{"formula": "BaSi2", "sg": "P4332", "case": "Tl substituting for Si, 1 in 32", "xc": "PBEsol+D3(BJ)", "calculated highest occupied to lowest unoccupied eigenvalue gap [eV]": 0.000}
{"formula": "Eu2CoS2Te2O14", "sg": "P-1", "xc": "HSE", "calculated highest occupied to lowest unoccupied eigenvalue gap [eV]": 0.213, "largest single-site spin moment (m_max) [μ_B]": 6.429}
{"formula": "2H-WS₂", "case": "Li-for-W substitution (Li_{W}), 1/8 substitution", "xc": "mTASK", "remark": "doubtful: the moment doesn't fit the electron count, so bands are partly filled on this k-mesh", "calculated highest occupied to lowest unoccupied eigenvalue gap [eV]": 0.000}
{"formula": "SnSi₅Ge₆", "sg": "P2", "case": "neutral Si vacancy (V_{Si}) (site 1 of 3), 24-site supercell", "xc": "DFT-LDA", "calculated highest occupied to lowest unoccupied eigenvalue gap [eV]": 0.000}
{"formula": "L12 Pd3Sn", "sg": "Pm-3m", "case": "Ca substituting for Pd, 1 in 24", "xc": "SCAN+rVV10", "calculated highest occupied to lowest unoccupied eigenvalue gap [eV]": 0.000}
{"formula": "LaNiO6At", "sg": "P312", "xc": "LC-ωPBE", "calculated highest occupied to lowest unoccupied eigenvalue gap [eV]": 6.051}
{"formula": "ordered HfS₀.₅Se₁.₂₅Te₀.₂₅", "sg": "Pm", "xc": "HSE06+D3(BJ)", "calculated highest occupied to lowest unoccupied eigenvalue gap [eV]": 0.432}
{"formula": "TiS₂", "sg": "I4₁/amd", "case": "Sb-for-Ti substitution (Sb_{Ti}), 1/8 substitution", "xc": "rev-vdW-DF2", "calculated highest occupied to lowest unoccupied eigenvalue gap [eV]": 0.000}
{"formula": "In₂TiO₅", "sg": "Cmcm", "case": "neutral In vacancy (V_{In}), 48-site supercell", "xc": "r²SCAN", "calculated highest occupied to lowest unoccupied eigenvalue gap [eV]": 0.773}
{"formula": "Al8N7P", "sg": "Cm", "case": "neutral N vacancy (site 1 of 7), 32-atom cell", "xc": "TM", "calculated highest occupied to lowest unoccupied eigenvalue gap [eV]": 0.000}
{"formula": "FrAsSe₃", "sg": "P2₁", "case": "neutral antisite Se on the As sublattice (Se_{As}), 30-site supercell", "xc": "HSE", "calculated highest occupied to lowest unoccupied eigenvalue gap [eV]": 0.988, "total spin moment per cell [μ_B]": 1, "largest single-site spin moment (m_max) [μ_B]": 0.232}
{"formula": "α-cristobalite GeO₂", "case": "In-for-Ge substitution (In_{Ge}), 1/8 substitution", "xc": "Hartree-Fock", "calculated highest occupied to lowest unoccupied eigenvalue gap [eV]": 9.035}